Relaxed structures from a DFT study of a Ge vacancy near the interface of pseudomorphic Si on Si0.75Ge0.25(001)

They can include metastable forms and reference structures, such as a clean host or a free molecule. Learned potentials proposed many of the starting structures, and made any amorphous part.

A periodic cell (Ge29Si210, charge -2), relaxed in r2SCAN:
239
Lattice="12.287 0 0 0 12.287 0 0 0 32.6992" pbc="T T T"
Si 8.035 0.612 0.739
Si 11.7 1.907 0.743
Si 3.087 3.08 0.735
Si 6.77 4.345 0.713
Si 1.872 6.766 0.74
Si 5.549 8.013 0.737
Ge 0.663 10.418 0.727
Si 4.339 11.682 0.747
Ge 10.475 5.55 0.758
Ge 9.247 9.231 0.76
Ge 0.036 0.045 2.109
Si 3.718 1.247 2.092
Ge 7.408 2.489 2.102
Si 2.456 4.915 2.085
Si 6.197 6.179 2.077
Si 1.281 8.577 2.145
Si 4.934 9.839 2.118
Si 8.618 11.087 2.145
Si 11.124 3.718 2.166
Si 9.899 7.399 2.174
Ge 4.315 5.565 3.445
Si 1.903 0.636 3.464
Si 5.547 1.827 3.465
Si 9.28 3.086 3.491
Si 0.662 4.4 3.538
Si 8.023 6.789 3.451
Si 11.751 7.996 3.544
Si 3.103 9.238 3.5
Si 6.778 10.456 3.478
Ge 10.486 11.656 3.573
Si 6.158 0.012 4.833
Si 7.423 8.608 4.805
Si 2.491 11.111 4.824
Si 9.828 1.27 4.886
Ge 1.239 2.477 4.858
Ge 4.939 3.672 4.87
Ge 8.666 4.955 4.871
Si 3.688 7.388 4.859
Si 0.145 6.25 4.996
Si 11.231 9.807 4.956
Si 7.97 0.648 6.197
Si 11.645 1.87 6.245
Si 6.797 4.314 6.246
Ge 5.57 7.995 6.188
Ge 9.29 9.174 6.205
Si 4.317 11.703 6.171
Si 3.073 3.081 6.264
Si 10.544 5.574 6.261
Si 1.99 6.957 6.44
Ge 0.834 10.384 6.424
Si 12.252 0.034 7.576
Si 3.66 1.213 7.567
Si 7.362 2.461 7.579
Si 11.074 3.708 7.606
Si 2.492 4.94 7.579
Si 6.17 6.133 7.592
Si 9.97 7.382 7.646
Ge 4.583 9.764 7.581
Ge 8.529 11.047 7.581
Si 2.109 8.938 8.237
Si 1.8 0.614 8.931
Si 5.498 1.853 8.913
Si 9.205 3.061 8.937
Si 8.042 6.738 8.911
Ge 11.949 8.097 8.949
Si 6.586 10.381 8.873
Si 0.637 4.327 8.95
Si 4.316 5.506 8.957
Si 10.423 11.656 8.957
Si 2.237 10.851 10.027
Ge 3.47 7.462 10.086
Si 9.781 1.202 10.283
Si 1.239 2.468 10.277
Si 4.892 3.662 10.303
Si 8.543 4.888 10.28
Si 0.003 6.148 10.321
Ge 7.296 8.572 10.277
Si 10.997 9.821 10.343
Ge 6.099 12.257 10.265
Ge 4.108 11.556 11.506
Ge 11.663 1.797 11.647
Ge 10.392 5.547 11.64
Si 5.381 7.925 11.57
Si 0.566 10.429 11.646
Si 7.96 0.601 11.67
Si 3.044 3.059 11.665
Si 6.718 4.28 11.658
Si 1.825 6.705 11.682
Si 9.143 9.232 11.669
Si 3.58 1.157 12.957
Si 7.348 2.447 13.009
Si 2.441 4.889 13.044
Si 6.062 6.131 12.986
Si 9.734 7.395 13.021
Si 1.211 8.581 12.987
Ge 4.857 9.768 13.01
Si 8.556 11.055 13.042
Si 12.267 12.226 13.048
Ge 11.02 3.675 13.069
Si 1.809 0.556 14.39
Ge 5.462 1.789 14.355
Si 9.138 3.075 14.415
Si 0.62 4.277 14.401
Si 4.268 5.506 14.403
Si 7.905 6.755 14.37
Ge 11.623 8.008 14.372
Si 3.004 9.17 14.412
Si 6.723 10.43 14.399
Si 10.41 11.644 14.388
Ge 9.777 1.211 15.78
Ge 1.214 2.421 15.785
Si 4.879 3.674 15.764
Si 8.539 4.923 15.753
Ge 12.267 6.117 15.788
Si 3.655 7.348 15.769
Si 7.332 8.588 15.755
Si 11.012 9.845 15.788
Si 2.421 11.021 15.766
Si 6.097 12.24 15.777
Si 6.72 4.284 17.123
Si 10.379 5.504 17.139
Si 5.497 7.976 17.123
Si 9.174 9.2 17.127
Si 0.58 10.438 17.135
Si 4.257 11.645 17.132
Si 7.915 0.579 17.155
Si 11.636 1.827 17.174
Si 3.076 3.064 17.158
Si 1.845 6.75 17.163
Si 3.671 1.211 18.499
Si 7.34 2.445 18.493
Si 11.021 3.677 18.505
Si 2.443 4.902 18.512
Si 6.114 6.131 18.484
Si 9.799 7.361 18.489
Si 1.207 8.598 18.498
Si 4.887 9.812 18.494
Si 8.564 11.034 18.502
Si 12.262 12.271 18.511
Si 7.959 6.747 19.848
Si 11.649 7.975 19.846
Si 1.825 0.607 19.857
Si 5.508 1.831 19.86
Si 9.184 3.055 19.857
Si 0.589 4.294 19.854
Si 4.285 5.522 19.862
Si 3.049 9.209 19.858
Si 6.728 10.426 19.859
Si 10.415 11.655 19.855
Si 9.811 1.216 21.213
Si 1.212 2.453 21.211
Si 4.902 3.679 21.216
Si 8.582 4.907 21.209
Si 12.272 6.139 21.211
Si 3.671 7.368 21.215
Si 7.352 8.588 21.214
Si 11.041 9.817 21.211
Si 2.446 11.055 21.216
Si 6.131 12.277 21.215
Si 7.975 0.605 22.573
Si 11.659 1.837 22.567
Si 3.058 3.07 22.569
Si 6.747 4.295 22.573
Si 10.43 5.523 22.565
Si 1.83 6.755 22.569
Si 5.515 7.981 22.574
Si 9.2 9.206 22.569
Si 0.601 10.439 22.567
Si 4.29 11.67 22.572
Si 3.681 1.23 23.927
Si 7.369 2.453 23.928
Si 11.053 3.683 23.925
Si 2.452 4.915 23.927
Si 6.139 6.141 23.93
Si 9.824 7.367 23.926
Si 1.224 8.601 23.927
Si 4.912 9.83 23.929
Si 8.597 11.053 23.929
Si 12.282 12.285 23.926
Si 1.841 0.616 25.283
Si 5.527 1.843 25.284
Si 9.214 3.07 25.284
Si 0.612 4.301 25.283
Si 4.298 5.529 25.284
Si 7.986 6.757 25.285
Si 11.669 7.987 25.283
Si 3.07 9.218 25.283
Si 6.756 10.444 25.286
Si 10.443 11.673 25.285
Si 6.149 0.004 26.643
Si 9.836 1.232 26.645
Si 1.236 2.462 26.642
Si 4.921 3.689 26.64
Si 8.605 4.914 26.641
Si 0.004 6.147 26.641
Si 3.693 7.377 26.638
Si 7.382 8.605 26.642
Si 11.066 9.833 26.641
Si 2.465 11.065 26.641
Si 7.993 0.621 28.001
Si 11.684 1.851 28.001
Si 3.084 3.077 28
Si 6.763 4.304 28
Si 10.449 5.531 27.996
Si 1.852 6.766 27.993
Si 5.54 7.991 27.993
Si 9.226 9.226 28.001
Si 0.625 10.451 27.995
Si 4.309 11.679 28.002
Si 2.475 4.926 29.35
Si 9.842 7.378 29.349
Si 0.022 0.009 29.354
Si 3.705 1.239 29.363
Si 7.383 2.465 29.361
Si 11.074 3.696 29.361
Si 6.155 6.152 29.353
Si 1.25 8.612 29.352
Si 4.938 9.835 29.351
Si 8.621 11.074 29.362
Si 1.863 0.624 30.716
Si 5.549 1.851 30.73
Si 9.229 3.083 30.716
Si 0.638 4.316 30.71
Si 4.314 5.543 30.713
Si 7.999 6.772 30.707
Si 11.69 7.993 30.696
Si 3.101 9.22 30.708
Si 6.779 10.455 30.715
Si 10.471 11.697 30.716
Si 11.085 9.838 32.039
Si 6.181 0.006 32.088
Si 9.864 1.255 32.087
Si 1.252 2.474 32.069
Si 4.925 3.705 32.075
Si 8.607 4.93 32.059
Si 0.046 6.169 32.06
Si 3.709 7.385 32.081
Si 7.378 8.607 32.068
Si 2.521 11.072 32.057

A periodic cell (Ge29Si210, charge -1, net moment 1 μB), relaxed in r2SCAN:
239
Lattice="12.287 0 0 0 12.287 0 0 0 32.6992" pbc="T T T"
Si 7.992 0.606 0.707
Si 11.679 1.875 0.709
Si 3.075 3.073 0.739
Si 6.745 4.334 0.715
Ge 10.436 5.538 0.74
Si 1.854 6.754 0.729
Si 5.525 8.006 0.727
Ge 9.208 9.225 0.733
Ge 0.643 10.409 0.711
Si 4.316 11.675 0.733
Ge 0.024 0.03 2.1
Si 3.7 1.229 2.092
Ge 7.378 2.466 2.095
Si 11.075 3.673 2.11
Si 2.447 4.915 2.085
Si 6.166 6.175 2.075
Si 9.827 7.388 2.146
Si 1.256 8.565 2.124
Si 4.907 9.835 2.104
Si 8.549 11.081 2.103
Si 1.897 0.61 3.477
Si 5.521 1.807 3.474
Si 9.251 3.065 3.472
Si 0.616 4.321 3.454
Ge 4.301 5.587 3.471
Si 7.963 6.803 3.471
Si 11.693 7.974 3.471
Si 3.084 9.216 3.485
Si 6.736 10.442 3.479
Ge 10.408 11.677 3.491
Ge 8.613 4.933 4.838
Si 0.019 6.141 4.841
Si 11.079 9.803 4.816
Si 2.516 11.071 4.837
Si 9.81 1.258 4.875
Ge 1.23 2.46 4.852
Ge 4.923 3.669 4.861
Si 3.713 7.436 4.904
Si 7.296 8.603 4.853
Si 6.135 12.274 4.852
Si 7.963 0.642 6.197
Si 11.645 1.843 6.237
Si 6.77 4.313 6.238
Si 10.487 5.525 6.219
Si 1.857 6.764 6.191
Ge 9.214 9.173 6.166
Ge 0.634 10.456 6.194
Si 4.312 11.704 6.225
Si 3.066 3.085 6.253
Ge 5.465 8.191 6.42
Si 12.277 0.021 7.593
Si 3.69 1.235 7.574
Si 7.368 2.468 7.571
Si 11.066 3.689 7.591
Si 2.468 4.937 7.578
Si 6.135 6.155 7.559
Si 9.831 7.33 7.572
Si 1.305 8.602 7.553
Ge 8.548 11.052 7.582
Ge 3.299 9.295 8.742
Si 6.562 10.361 8.765
Si 1.85 0.626 8.93
Si 5.529 1.862 8.924
Si 9.213 3.059 8.934
Si 0.632 4.308 8.938
Si 4.327 5.5 8.93
Si 7.985 6.712 8.91
Ge 11.706 8.001 8.928
Si 10.444 11.67 8.951
Ge 7.352 8.613 10.242
Si 2.458 11.041 10.225
Ge 6.166 12.244 10.23
Si 9.82 1.215 10.287
Si 1.269 2.471 10.282
Si 4.92 3.676 10.306
Si 8.575 4.893 10.277
Si 0.041 6.14 10.304
Ge 3.713 7.387 10.273
Si 11.063 9.851 10.325
Ge 10.428 5.561 11.643
Si 0.652 10.431 11.637
Si 8.007 0.608 11.664
Ge 11.7 1.809 11.652
Si 3.08 3.081 11.671
Si 6.758 4.294 11.665
Si 1.855 6.755 11.674
Si 5.558 7.942 11.685
Si 9.208 9.249 11.656
Ge 4.265 11.687 11.651
Si 3.654 1.245 13.04
Si 7.392 2.458 13.009
Si 2.483 4.923 13.033
Si 9.783 7.413 13.022
Si 1.262 8.607 13.009
Si 8.612 11.068 13.038
Si 0.033 12.235 13.039
Ge 11.065 3.692 13.073
Si 6.158 6.122 13.052
Ge 4.932 9.802 13.063
Si 1.854 0.576 14.401
Ge 5.534 1.844 14.41
Si 9.181 3.092 14.415
Si 0.664 4.304 14.401
Si 4.311 5.53 14.412
Si 7.985 6.764 14.412
Ge 11.665 8.024 14.381
Si 3.059 9.193 14.432
Si 6.797 10.451 14.431
Si 10.463 11.657 14.387
Ge 9.821 1.226 15.778
Ge 1.25 2.442 15.789
Si 4.925 3.714 15.797
Si 8.597 4.929 15.779
Ge 0.022 6.133 15.797
Si 3.698 7.365 15.783
Si 7.387 8.603 15.78
Si 11.054 9.862 15.795
Si 2.462 11.042 15.778
Si 6.15 12.262 15.798
Si 6.766 4.314 17.146
Si 5.54 7.992 17.135
Si 9.222 9.216 17.145
Si 0.619 10.454 17.144
Si 4.3 11.662 17.141
Si 7.964 0.599 17.169
Si 11.673 1.846 17.178
Si 3.111 3.081 17.167
Si 10.428 5.516 17.158
Si 1.884 6.765 17.172
Si 0.007 0 18.514
Si 3.703 1.224 18.505
Si 7.374 2.463 18.504
Si 11.057 3.688 18.519
Si 2.473 4.915 18.52
Si 6.151 6.153 18.503
Si 9.836 7.373 18.503
Si 1.239 8.611 18.505
Si 4.92 9.827 18.502
Si 8.602 11.05 18.513
Si 1.854 0.619 19.861
Si 5.538 1.844 19.865
Si 9.215 3.07 19.867
Si 0.621 4.305 19.865
Si 4.314 5.535 19.869
Si 7.993 6.764 19.861
Si 11.682 7.987 19.857
Si 3.079 9.221 19.864
Si 6.759 10.44 19.865
Si 10.448 11.67 19.864
Si 6.152 0 21.219
Si 9.833 1.227 21.219
Si 1.235 2.46 21.217
Si 4.923 3.688 21.22
Si 8.604 4.918 21.217
Si 0.008 6.148 21.218
Si 3.692 7.377 21.22
Si 7.376 8.602 21.222
Si 11.064 9.828 21.217
Si 2.467 11.064 21.219
Si 7.993 0.613 22.576
Si 11.678 1.845 22.571
Si 3.077 3.077 22.572
Si 6.765 4.302 22.575
Si 10.45 5.532 22.57
Si 1.849 6.763 22.573
Si 5.534 7.989 22.576
Si 9.222 9.217 22.574
Si 0.62 10.447 22.571
Si 4.308 11.678 22.574
Si 0.005 0.003 23.927
Si 3.692 1.234 23.928
Si 7.379 2.458 23.928
Si 11.064 3.689 23.927
Si 2.462 4.919 23.927
Si 6.149 6.145 23.93
Si 9.836 7.373 23.928
Si 1.234 8.606 23.928
Si 4.921 9.834 23.928
Si 8.608 11.059 23.931
Si 1.848 0.621 25.282
Si 5.535 1.846 25.282
Si 9.222 3.073 25.283
Si 0.619 4.305 25.282
Si 4.305 5.532 25.282
Si 7.994 6.759 25.283
Si 11.678 7.99 25.283
Si 3.077 9.221 25.281
Si 6.764 10.446 25.284
Si 10.451 11.677 25.286
Si 6.148 0.003 26.638
Si 9.836 1.233 26.642
Si 1.234 2.464 26.639
Si 4.92 3.689 26.636
Si 8.605 4.914 26.639
Si 0.004 6.147 26.639
Si 3.691 7.377 26.633
Si 7.38 8.602 26.637
Si 11.065 9.834 26.64
Si 2.463 11.065 26.636
Si 7.989 0.618 27.993
Si 11.68 1.851 27.997
Si 3.078 3.079 27.993
Si 6.76 4.301 27.993
Si 10.447 5.529 27.993
Si 1.849 6.765 27.99
Si 5.535 7.987 27.986
Si 9.221 9.22 27.993
Si 0.623 10.45 27.992
Si 4.304 11.679 27.993
Si 0.011 0.007 29.348
Si 2.463 4.924 29.347
Si 6.141 6.144 29.344
Si 9.829 7.372 29.344
Si 1.237 8.608 29.346
Si 4.923 9.83 29.338
Si 8.606 11.065 29.349
Si 3.692 1.238 29.35
Si 7.372 2.459 29.351
Si 11.063 3.692 29.358
Si 1.852 0.622 30.707
Si 5.531 1.85 30.714
Si 9.214 3.072 30.706
Si 0.625 4.312 30.707
Si 4.301 5.536 30.709
Si 7.98 6.762 30.695
Si 11.676 7.987 30.691
Si 3.088 9.215 30.698
Si 6.759 10.449 30.697
Si 10.454 11.683 30.698
Si 8.576 4.916 32.046
Si 7.347 8.599 32.047
Si 11.061 9.829 32.029
Si 2.502 11.067 32.044
Si 6.148 0.001 32.062
Si 9.838 1.232 32.065
Si 1.241 2.469 32.064
Si 4.908 3.694 32.071
Si 0.021 6.162 32.057
Si 3.69 7.378 32.071

A periodic cell (Ge29Si210, charge -1, net moment 1 μB), relaxed in r2SCAN:
239
Lattice="12.287 0 0 0 12.287 0 0 0 32.6992" pbc="T T T"
Si 8.022 0.604 0.726
Si 11.686 1.895 0.723
Si 3.079 3.067 0.721
Si 6.765 4.332 0.702
Ge 10.459 5.539 0.746
Si 1.86 6.756 0.728
Si 5.54 8.004 0.724
Ge 9.231 9.224 0.744
Ge 0.651 10.411 0.711
Si 4.33 11.676 0.734
Ge 0.023 0.037 2.091
Si 3.71 1.237 2.082
Ge 7.4 2.477 2.095
Si 11.102 3.697 2.145
Si 2.446 4.901 2.067
Si 6.189 6.168 2.06
Si 1.265 8.569 2.126
Si 4.926 9.832 2.101
Si 8.599 11.079 2.128
Si 9.868 7.389 2.154
Si 1.888 0.631 3.446
Ge 4.312 5.541 3.42
Si 8.001 6.781 3.45
Si 5.538 1.818 3.456
Si 9.269 3.069 3.488
Si 0.646 4.361 3.501
Si 11.723 7.984 3.51
Si 3.092 9.229 3.474
Si 6.763 10.45 3.469
Ge 10.464 11.66 3.546
Si 6.153 0.005 4.824
Si 3.695 7.375 4.814
Si 7.389 8.603 4.803
Si 2.494 11.107 4.796
Si 9.824 1.256 4.89
Ge 1.234 2.464 4.853
Ge 4.934 3.663 4.862
Ge 8.642 4.94 4.861
Si 0.082 6.2 4.924
Si 11.173 9.793 4.91
Si 7.959 0.643 6.199
Si 11.653 1.843 6.248
Si 6.782 4.311 6.247
Si 10.523 5.543 6.248
Ge 5.531 7.994 6.2
Ge 9.257 9.17 6.201
Si 4.304 11.713 6.16
Si 3.071 3.077 6.253
Si 1.957 6.832 6.304
Ge 0.781 10.397 6.332
Si 12.264 0.005 7.596
Si 3.673 1.223 7.563
Si 7.361 2.462 7.58
Si 11.076 3.689 7.606
Si 2.498 4.92 7.587
Si 6.156 6.134 7.594
Si 9.947 7.363 7.617
Ge 4.506 9.78 7.578
Ge 8.499 11.04 7.587
Si 1.85 8.705 7.853
Si 1.825 0.62 8.933
Si 5.502 1.867 8.921
Si 9.207 3.06 8.94
Si 8.033 6.738 8.915
Ge 11.914 8.056 8.946
Si 6.542 10.378 8.894
Si 0.639 4.319 8.95
Si 4.304 5.537 8.97
Si 10.413 11.654 8.959
Ge 3.453 7.512 10.101
Si 9.8 1.209 10.29
Si 1.254 2.472 10.29
Si 4.896 3.683 10.307
Si 8.55 4.892 10.281
Si 0.03 6.138 10.335
Ge 7.301 8.577 10.284
Si 11.043 9.833 10.332
Si 2.357 11.041 10.252
Ge 6.126 12.281 10.28
Ge 10.399 5.558 11.642
Si 5.387 7.938 11.586
Ge 4.21 11.652 11.646
Si 7.988 0.614 11.681
Ge 11.68 1.802 11.655
Si 3.06 3.075 11.678
Si 6.725 4.296 11.665
Si 1.845 6.711 11.704
Si 9.175 9.235 11.661
Si 0.596 10.426 11.678
Si 3.614 1.23 13.037
Si 7.364 2.464 13.017
Si 6.073 6.144 13.002
Si 9.748 7.403 13.028
Si 1.228 8.578 13.016
Ge 4.89 9.773 13.05
Si 8.584 11.061 13.042
Ge 11.038 3.687 13.073
Si 2.451 4.897 13.063
Si 12.283 12.239 13.065
Si 1.824 0.57 14.415
Ge 5.502 1.83 14.406
Si 9.154 3.09 14.419
Si 0.631 4.285 14.416
Si 4.282 5.517 14.418
Si 7.92 6.766 14.38
Ge 11.631 8.016 14.389
Si 3.021 9.182 14.435
Si 6.76 10.436 14.418
Si 10.426 11.654 14.402
Ge 9.789 1.225 15.788
Ge 1.22 2.432 15.805
Si 4.9 3.703 15.798
Si 8.554 4.934 15.763
Ge 12.278 6.125 15.802
Si 3.669 7.356 15.785
Si 7.354 8.595 15.774
Si 11.024 9.854 15.802
Si 2.436 11.032 15.784
Si 6.12 12.25 15.792
Si 6.741 4.304 17.146
Si 5.513 7.985 17.135
Si 9.19 9.207 17.144
Si 0.592 10.446 17.148
Si 4.275 11.654 17.143
Si 7.932 0.59 17.169
Si 11.644 1.835 17.189
Si 3.087 3.074 17.172
Si 10.39 5.512 17.151
Si 1.857 6.757 17.175
Si 3.683 1.218 18.508
Si 7.351 2.455 18.505
Si 11.028 3.685 18.518
Si 2.451 4.91 18.523
Si 6.129 6.146 18.503
Si 9.811 7.367 18.503
Si 1.217 8.604 18.508
Si 4.899 9.82 18.504
Si 8.577 11.042 18.514
Si 12.27 12.278 18.521
Si 1.834 0.612 19.863
Si 5.518 1.838 19.869
Si 9.193 3.062 19.869
Si 0.597 4.3 19.863
Si 4.295 5.529 19.87
Si 7.971 6.757 19.863
Si 11.66 7.98 19.857
Si 3.059 9.215 19.865
Si 6.739 10.433 19.868
Si 10.425 11.66 19.867
Si 9.818 1.22 21.221
Si 1.218 2.457 21.216
Si 4.908 3.684 21.223
Si 8.588 4.912 21.218
Si 12.278 6.143 21.219
Si 3.678 7.373 21.221
Si 7.361 8.595 21.224
Si 11.048 9.821 21.219
Si 2.452 11.059 21.221
Si 6.137 12.283 21.221
Si 7.98 0.608 22.578
Si 11.665 1.839 22.572
Si 3.063 3.073 22.573
Si 6.751 4.298 22.578
Si 10.436 5.526 22.572
Si 1.836 6.758 22.574
Si 5.521 7.985 22.579
Si 9.207 9.21 22.576
Si 0.607 10.442 22.572
Si 4.295 11.673 22.576
Si 12.284 -0.001 23.929
Si 3.683 1.231 23.929
Si 7.371 2.454 23.93
Si 11.056 3.684 23.928
Si 2.454 4.916 23.929
Si 6.14 6.142 23.932
Si 9.827 7.368 23.93
Si 1.226 8.602 23.929
Si 4.913 9.831 23.931
Si 8.6 11.055 23.933
Si 1.842 0.616 25.283
Si 5.528 1.843 25.284
Si 9.215 3.069 25.284
Si 0.613 4.301 25.284
Si 4.299 5.529 25.284
Si 7.987 6.756 25.286
Si 11.671 7.986 25.284
Si 3.071 9.218 25.283
Si 6.757 10.444 25.286
Si 10.444 11.673 25.286
Si 6.146 0.002 26.64
Si 9.834 1.231 26.643
Si 1.234 2.46 26.64
Si 4.918 3.687 26.639
Si 8.602 4.912 26.639
Si 0.002 6.145 26.639
Si 3.69 7.375 26.636
Si 7.379 8.602 26.64
Si 11.063 9.831 26.639
Si 2.462 11.063 26.639
Si 7.989 0.618 27.995
Si 11.681 1.848 27.997
Si 3.08 3.074 27.996
Si 6.76 4.3 27.995
Si 10.446 5.527 27.992
Si 1.85 6.762 27.991
Si 5.537 7.987 27.989
Si 9.222 9.222 27.996
Si 0.622 10.446 27.992
Si 4.305 11.676 27.997
Si 0.015 0.004 29.347
Si 2.469 4.922 29.346
Si 6.148 6.146 29.347
Si 9.835 7.373 29.342
Si 1.243 8.606 29.347
Si 4.931 9.83 29.344
Si 3.699 1.234 29.356
Si 7.377 2.459 29.353
Si 11.068 3.691 29.354
Si 8.613 11.068 29.354
Si 1.856 0.617 30.707
Si 5.542 1.845 30.72
Si 9.222 3.075 30.705
Si 0.631 4.309 30.703
Si 4.308 5.536 30.708
Si 7.991 6.765 30.697
Si 11.682 7.986 30.689
Si 3.094 9.214 30.701
Si 6.77 10.45 30.704
Si 10.462 11.689 30.705
Si 8.596 4.92 32.045
Si 11.072 9.83 32.028
Si 2.512 11.066 32.047
Si 6.17 0 32.075
Si 9.851 1.244 32.072
Si 1.242 2.465 32.058
Si 4.919 3.695 32.067
Si 0.033 6.161 32.052
Si 3.7 7.377 32.072
Si 7.365 8.601 32.053

A periodic cell (Ge29Si210), relaxed in r2SCAN:
239
Lattice="12.287 0 0 0 12.287 0 0 0 32.6992" pbc="T T T"
Si 7.99 0.605 0.722
Si 11.686 1.894 0.742
Si 3.066 3.068 0.747
Si 6.727 4.322 0.735
Ge 10.442 5.535 0.746
Si 1.849 6.756 0.735
Si 5.518 8.002 0.733
Ge 9.21 9.223 0.747
Ge 0.639 10.412 0.718
Si 4.309 11.674 0.74
Ge 0.023 0.031 2.112
Si 3.691 1.225 2.103
Ge 7.361 2.45 2.121
Si 2.431 4.911 2.088
Si 6.152 6.173 2.086
Si 1.251 8.569 2.13
Si 4.897 9.831 2.108
Si 8.555 11.081 2.117
Si 11.093 3.703 2.153
Si 9.85 7.384 2.15
Si 7.984 6.778 3.449
Si 1.885 0.623 3.491
Si 5.499 1.778 3.509
Si 9.248 3.066 3.471
Si 0.633 4.382 3.523
Ge 4.277 5.562 3.471
Si 11.705 7.981 3.5
Si 3.07 9.228 3.492
Si 6.725 10.446 3.479
Ge 10.414 11.678 3.514
Ge 8.636 4.931 4.84
Si 7.369 8.603 4.795
Si 11.091 9.803 4.842
Si 9.79 1.262 4.875
Ge 1.22 2.478 4.865
Ge 4.916 3.659 4.874
Si 3.648 7.409 4.882
Si 2.481 11.077 4.85
Si 6.1 12.228 4.904
Si 0.074 6.232 4.955
Si 7.945 0.632 6.205
Si 11.611 1.883 6.228
Si 6.797 4.273 6.227
Si 10.501 5.546 6.236
Ge 5.546 7.948 6.219
Ge 9.227 9.17 6.18
Si 3.056 3.093 6.269
Ge 0.624 10.489 6.252
Si 4.25 11.609 6.311
Si 1.903 6.936 6.402
Si 12.23 0.077 7.579
Si 3.66 1.224 7.593
Si 7.368 2.45 7.585
Si 11.059 3.708 7.603
Si 2.478 4.961 7.604
Si 6.183 6.079 7.575
Si 9.847 7.342 7.583
Ge 8.593 11.062 7.571
Ge 4.804 9.672 7.79
Si 1.387 8.893 7.888
Si 1.802 0.605 8.921
Si 5.515 1.857 8.923
Si 9.209 3.061 8.942
Si 0.632 4.312 8.944
Si 4.346 5.506 8.938
Si 8.01 6.718 8.927
Ge 11.692 8.038 8.97
Si 6.753 10.408 8.961
Si 10.444 11.68 8.975
Si 2.251 10.811 9.96
Ge 3.784 7.531 10.095
Si 9.796 1.219 10.3
Si 1.248 2.461 10.285
Si 4.926 3.672 10.315
Si 8.583 4.891 10.288
Si 0.05 6.155 10.306
Ge 7.408 8.572 10.334
Ge 6.137 12.279 10.297
Si 11.005 9.854 10.37
Ge 4.133 11.533 11.48
Si 1.91 6.828 11.574
Si 0.609 10.425 11.626
Si 7.993 0.617 11.7
Ge 11.68 1.813 11.658
Si 3.07 3.069 11.652
Si 6.763 4.286 11.669
Ge 10.438 5.567 11.651
Si 5.543 7.929 11.672
Si 9.209 9.24 11.733
Si 3.605 1.158 12.942
Si 7.384 2.46 13.028
Si 2.5 4.957 12.972
Si 6.151 6.109 13.044
Si 1.26 8.605 12.985
Ge 4.903 9.789 13.032
Si 0.015 12.236 13.031
Ge 11.058 3.696 13.078
Si 9.797 7.398 13.056
Si 8.589 11.072 13.069
Si 1.842 0.563 14.38
Ge 5.489 1.792 14.353
Si 9.176 3.093 14.427
Si 0.675 4.328 14.364
Si 4.301 5.525 14.396
Si 7.974 6.759 14.413
Ge 11.682 8.013 14.389
Si 3.045 9.185 14.419
Si 6.76 10.45 14.423
Si 10.455 11.652 14.393
Ge 9.818 1.224 15.781
Ge 1.256 2.451 15.754
Si 4.899 3.681 15.757
Si 8.585 4.926 15.783
Ge 0.027 6.125 15.8
Si 3.688 7.358 15.772
Si 7.367 8.6 15.77
Si 11.054 9.855 15.793
Si 2.452 11.035 15.769
Si 6.127 12.257 15.791
Si 6.743 4.291 17.123
Si 5.527 7.984 17.129
Si 9.21 9.212 17.132
Si 0.614 10.451 17.142
Si 4.284 11.657 17.138
Si 7.95 0.594 17.157
Si 11.678 1.852 17.16
Si 3.103 3.075 17.156
Si 10.422 5.513 17.154
Si 1.882 6.76 17.174
Si 0.005 0.003 18.504
Si 3.691 1.22 18.501
Si 7.362 2.455 18.495
Si 11.053 3.684 18.512
Si 2.468 4.908 18.516
Si 6.135 6.137 18.487
Si 9.827 7.371 18.495
Si 1.233 8.607 18.503
Si 4.909 9.82 18.498
Si 8.592 11.046 18.503
Si 7.981 6.753 19.847
Si 1.846 0.617 19.86
Si 5.529 1.838 19.861
Si 9.207 3.064 19.857
Si 0.615 4.301 19.861
Si 4.307 5.527 19.867
Si 11.672 7.985 19.852
Si 3.071 9.217 19.864
Si 6.751 10.435 19.859
Si 10.441 11.671 19.852
Si 9.825 1.223 21.214
Si 1.228 2.458 21.217
Si 4.917 3.682 21.22
Si 8.598 4.913 21.21
Si 0 6.145 21.214
Si 3.686 7.372 21.218
Si 7.367 8.593 21.213
Si 11.057 9.828 21.209
Si 2.459 11.061 21.218
Si 6.144 12.282 21.215
Si 7.986 0.609 22.572
Si 11.669 1.841 22.57
Si 3.071 3.073 22.573
Si 6.76 4.298 22.573
Si 10.442 5.528 22.567
Si 1.842 6.759 22.573
Si 5.528 7.985 22.574
Si 9.213 9.212 22.566
Si 0.612 10.445 22.569
Si 4.301 11.674 22.574
Si 12.284 0 23.928
Si 3.685 1.231 23.929
Si 7.374 2.454 23.928
Si 11.057 3.686 23.926
Si 2.456 4.916 23.929
Si 6.144 6.142 23.93
Si 9.829 7.371 23.925
Si 1.227 8.603 23.928
Si 4.915 9.83 23.929
Si 8.601 11.055 23.928
Si 1.841 0.618 25.284
Si 5.529 1.843 25.284
Si 9.215 3.07 25.284
Si 0.612 4.302 25.284
Si 4.3 5.53 25.284
Si 7.989 6.758 25.285
Si 11.671 7.987 25.284
Si 3.071 9.219 25.283
Si 6.758 10.443 25.286
Si 10.442 11.672 25.287
Si 6.143 0.001 26.641
Si 9.829 1.23 26.645
Si 1.227 2.461 26.642
Si 4.915 3.686 26.639
Si 8.599 4.912 26.641
Si 12.284 6.145 26.642
Si 3.686 7.375 26.637
Si 7.376 8.602 26.642
Si 11.058 9.83 26.643
Si 2.457 11.063 26.639
Si 7.984 0.617 28
Si 11.673 1.849 28.002
Si 3.074 3.076 27.995
Si 6.756 4.299 27.999
Si 10.441 5.527 27.998
Si 1.843 6.763 27.993
Si 5.53 7.985 27.991
Si 9.215 9.22 28.003
Si 0.616 10.449 27.995
Si 4.299 11.676 27.997
Si 2.458 4.921 29.349
Si 1.232 8.607 29.35
Si 4.92 9.828 29.344
Si 0.005 0.006 29.354
Si 3.688 1.235 29.356
Si 7.368 2.457 29.36
Si 11.056 3.691 29.365
Si 6.136 6.142 29.352
Si 9.822 7.369 29.354
Si 8.604 11.067 29.361
Si 1.847 0.621 30.712
Si 5.525 1.847 30.722
Si 9.209 3.073 30.72
Si 0.622 4.309 30.711
Si 4.295 5.533 30.714
Si 7.974 6.756 30.71
Si 11.671 7.987 30.696
Si 3.083 9.214 30.702
Si 6.756 10.447 30.707
Si 10.451 11.692 30.714
Si 11.057 9.832 32.037
Si 2.498 11.066 32.049
Si 9.841 1.244 32.09
Si 1.236 2.467 32.071
Si 4.898 3.692 32.078
Si 8.568 4.91 32.068
Si 0.02 6.161 32.059
Si 3.684 7.376 32.074
Si 7.345 8.596 32.059
Si 6.146 12.285 32.073
